crystal, symmetry, case, theory, remark, result
Zr2Si, I4/mcm, "(100) surface, 13.1 Å film", DFT (PBE), -, electronic density of states near the Fermi level (within about 0.2 eV) 0.730 states/eV per atom
epsilon-Ti2N, P42/mnm, "(001) surface, 6.0 Å film", DFT (PBE), -, electronic density of states near the Fermi level (within about 0.2 eV) 1.010 states/eV per atom
BaFe2PAs, I4mm, -, DFT (PBEsol), -, electronic density of states near the Fermi level (within about 0.2 eV) 0.563 states/eV per atom
Rh₃Si₂, P-3m1, "(0001)-oriented surface, 5.0 Å thin film", DFT (PBEsol), -, electronic density of states near the Fermi level (within about 0.2 eV) 0.572 states/eV per atom
TiCo, Pm-3m, "(110)-oriented surface, 6.2 Å thin film", DFT (PBEsol), -, electronic density of states near the Fermi level (within about 0.2 eV) 0.747 states/eV per atom; largest single-site spin moment (m_max) 0.201 Bohr magnetons
Fe2Mn, I4/mmm, "(001) surface, 5.3 Å film", DFT (r2SCAN), -, electronic density of states near the Fermi level (within about 0.2 eV) 0.695 states/eV per atom; spin polarisation in the vicinity of the Fermi level -40.86 %; largest single-site spin moment (m_max) 3.010 Bohr magnetons
Ag₃CuSn₂, Immm, "(010)-oriented surface, 8.4 Å thin film", DFT (r2SCAN), doubtful, electronic density of states near the Fermi level (within about 0.2 eV) 0.368 states/eV per atom
BN, -, "thin film exposing the (110) face, thickness of about 9 Å, with substitution of the outermost B by In", DFT (PBE), -, electronic density of states near the Fermi level (within about 0.2 eV) 0.232 states/eV per atom
CrP, -, "thin film exposing the (001) face, thickness of about 9 Å, with substitution of the outermost P by Sb", DFT-LDA, -, electronic density of states near the Fermi level (within about 0.2 eV) 0.952 states/eV per atom; spin polarisation in the vicinity of the Fermi level 0.82 %; largest single-site spin moment (m_max) 1.467 Bohr magnetons
GeSiCSn, R3m, "(11-20) surface, 5.6 Å film", BLYP, -, electronic density of states near the Fermi level (within about 0.2 eV) 0.449 states/eV per atom
Hf2ZrSe3Te3, Cm, -, PBE+D3(BJ), -, electronic density of states near the Fermi level (within about 0.2 eV) 0.219 states/eV per atom
hexagonal diamond Sn, -, -, vdW-DF-C09, doubtful, electronic density of states near the Fermi level (within about 0.2 eV) 0.042 states/eV per atom